According to HSE06 on r2SCAN geometries, an In atom (neighbours O at 2.10, 2.13, 2.14, 2.15 and 2.25 Å; nearest metal In at 3.17 Å; 7.23 Å from the defect) at an O vacancy holding one H (charge 0; as H on metal; the missing O was bonded to 2 In and 1 Ga; nearest metals Ga at 2.0 Å, In at 2.0 Å, In at 2.1 Å, In at 3.7 Å and Ga at 3.7 Å) in amorphous In-Ga-O with In:Ga = 1:1 (remark: not checked against measurements; a learned potential made the glass; it may ionize in a larger cell; this method's Ga and In couplings were 30 to 70% too small in two measured radicals; the isotropic part lacks core polarization; this form is never the stable one in HSE06) has a Fermi contact term for ¹¹⁵In of 77.0 MHz, a smallest-magnitude eigenvalue of the In-115 hyperfine matrix of 77.0 MHz, a principal hyperfine parameter Aii of ¹¹⁵In (second largest in magnitude) of 77.0 MHz and a principal hyperfine parameter Aii of ¹¹⁵In (largest in magnitude) of 78.0 MHz.
According to r2SCAN+rVV10, initially bare rutile SnO2(110), after replacing 1.6 O per nm² by S (1.29 nm² slab cell) (remark: from a provisional projection; sensitive to the slab's thickness) has an ICOHP(S-Sn), mean for added S bonded to 2 Sn of -5.46 eV and a ⟨ICOBI⟩(S–Sn), added S, CN_Sn = 2 of 0.80.
According to transition-state theory on RPBE//r2SCAN+rVV10, the reaction CH2* → CH* + H* (decomposition of an adsorbed fragment; the group's H moves to a surface Ge atom that is two bonds from its site) bridging the two atoms of one dimer (Ge and Ge) on 2×1-reconstructed Si(001) surface with its top layer of Ge, otherwise clean (A_cell = 2.36 nm²) (remark: r2SCAN+rVV10 missed its lab check on barriers) has a barrier-crossing rate constant at 400 °C expressed as log10(k/s⁻¹) of -5.1, a barrier-crossing rate constant at 600 °C expressed as log10(k/s⁻¹) of -0.9, a barrier-crossing rate constant at 800 °C expressed as log10(k/s⁻¹) of 1.8 and a barrier-crossing rate constant at 1000 °C expressed as log10(k/s⁻¹) of 3.7.
At the HSE06 level, wurtzite-structure ZnO with 4.17% cation-site occupancy by zirconium and 4.17% charge-compensating metal-site vacancies (σ = 0, single SQS configuration, Zn₄₄Zr₂O₄₈) (remark: the same calculation in r2SCAN+rVV10 missed its lab check) shows an ion-clamped dielectric constant perpendicular to c of 3.68 and a high-frequency dielectric constant parallel to the c axis of 3.74.
According to r2SCAN+rVV10, ClF₃ adsorbed on the hydroxylated bixbyite Y₂O₃ (111) surface (3.1 bridging OH nm⁻²) (molecular adsorbate, areal density 0.52 nm⁻²) (remark: at best metastable, as a reacted form is lower in r2SCAN+rVV10) has an adsorbate net charge from Bader analysis of -0.61 e and a VL shift upon adsorption of 0.86 eV.
According to rev-vdW-DF2, the band of the bend of SiH bonded to two Ge and Si (2 modes per cell) at the reacting site after the step AsH3(g) → AsH2* + H* (at the two atoms of one dimer (bare Si and bare Si)) on clean Si0.25Ge0.75(001)-2×1 (2.5 nm² cell) (remark: not checked against measurements; the product may have lower forms) has an integrated IR absorption intensity per cell, polarised along the surface normal of 0.5 km/mol.
At the HISS level, Fe on Ga's site next to a vacancy of N in wurtzite GaN (space group P63mc) (net spin 5 μB at charge +3 and 4 μB at charge +2, in a metastable form at charge +2) (remark: such barriers missed their lab check, and real ones can be far lower) shows a Marcus-theory energy barrier to electron capture, initial charge +3 of 1.70 eV, a ΔEb for hole capture, q = +2 (classical, from potential energy curves along the configuration coordinate) of 0.03 eV and a hole capture barrier from Marcus theory (initial charge state +2) of 0.05 eV.
At the RPBE//r2SCAN+rVV10 level, the etch step (*N)2(*NH)SiF + HCl(g) → (*N)2SiClF···*NH2 (HCl adding across the Si-N back bond (to *NH)) on NH₂/NH-terminated a-Si₃N₄ (4.3 NH₂ nm⁻², 4.3 NH nm⁻²) (at the Si initially bonded to F (1.61 Å) and three N (1.70, 1.78 and 1.82 Å), 1.16 nm² cell) (remark: r2SCAN+rVV10 missed its lab check on barriers; a barrierless path may exist; a higher saddle may lie on the way; its edge-sharing tetrahedra may be unusually reactive; one patch of a glass that a learned potential made; one site of one small amorphous model; other bonds change too; the surface is metastable, as it has a lower form) shows a transition-state energy minus the sum of the isolated reactant energies of 0.71 eV and a ΔE‡_rev of 2.69 eV.
At the HSE06 on r2SCAN geometries level, an In atom (bonded to 6 O; 3.55 Å from the defect) at an O vacancy with one H 2.4 Å away (charge -1; as H on metal; the missing O was bonded to 1 In and 2 Zn; the metals nearest to the vacant site are Zn at 1.5 Å, Zn at 1.6 Å, In at 2.4 Å, Zn at 2.8 Å and Zn at 2.9 Å) in a-InGaZnO (In:Ga:Zn = 5:1:6) (remark: such values missed their lab check, which had only other elements; a learned potential made the glass; it may ionize in a larger cell; metals trap two of the electrons, and in HSE06 such forms are almost never as stable as charge +1) shows an indium-115 quadrupolar coupling C_Q of -131 MHz.
At the PBE0-D3(BJ)/SMD//B3LYP-D4 level, the aq. reaction producing HfF₄ + Hf(OH)₃(NH₂) from HF + Hf(OH)₃(NHHfF₃) (1 M undissociated species in pure water, implicit solvent only) (remark: checked against only a few measurements; the continuum hydrates HF too weakly) shows a Gibbs free energy change for the reaction at 25 °C of -94.6 kJ mol⁻¹.
According to rev-vdW-DF2, an ordered monolayer of the carboxylic acid C12H24O3 (R-COOH → RCOO* + ½ H2, R = 11-hydroxyundecyl) on clean Rh(111) single-crystal surface (4.02 molecules per square nanometre, with 1 in the computational cell) (remark: this kind of calculation missed its lab check; such changes were mostly too negative) has an overlayer-induced change in work function ΔW of -1.93 eV.
At the r2SCAN+rVV10 level, a shorted capacitor of tetragonal (P4mm) PbTiO3 (001) on SrO-ended SrRuO3(001) and under Au(001) (17 cation planes thick, ending in TiO2, cubic perovskite SrRuO3 and fcc Au strained to fit the film, abrupt single-domain model, polarized away from the top interface, reached by spontaneous reversal from the opposite polarity) (remark: not checked against measurements) shows a mean bulk cation–anion polar displacement along the out-of-plane direction of 0.41 Å.
At the HSE06 level, Se_O in ordered Hf₀.₅Zr₀.₅O₂ (space group P1̄, #2) (at the 2i position of the ordered alloy, a site surrounded by 1 Hf, 2 Zr and 1 O atoms at 2.20 Å on average) (remark: an unsure finite-size correction; the host's gap may be too narrow) shows a (+6/+4) transition level above the valence band of 0.92 eV and a (+6/+4) transition level below the conduction band of 4.53 eV.
According to r2SCAN+rVV10, the reaction La-O + CH3OH → La-OCH3 + H-O of one molecule with one La-O bond in LaAlO₃ (amorphous) (at one representative 2.64 Å La–O bond, attacked La coordinated by 7 O, leaving O by 2 Al and 1 La at 92° and 113° to that bond) (remark: a learned potential made the glass; other bonds change too) has a ZPVE contribution to the reactant-complex energy (w.r.t. the infinitely separated molecule and glass) of 0.15 eV.
At the HSE06 level, vacant O site near the boundary between non-crystalline Y₂O₃ and non-crystalline SiO₂ (at a depth of 1.3 Å in amorphous SiO₂ from interface 1, with 2 Si and 1 Y nearest neighbors) (remark: one site in one model; a metastable level; includes a wider rearrangement of the stack; not converged with the cell's size; this method missed its lab check) shows a trap energy ET − EV for the +1/0 transition, with respect to the a-SiO₂ valence band of 3.21 eV and an energy from the +1/0 transition level up to the amorphous SiO₂ CBM of 4.27 eV.
At the r2SCAN-D4//ωB97X-D3(BJ) level, the gas-phase dissociative electron attachment e⁻ + RhCp(CO)(thf) → Rh(CO)(thf)⁻ + Cp (thf: tetrahydrofuran) (remark: not checked against measurements) shows a thermochemical onset at 0 K of 1.89 eV.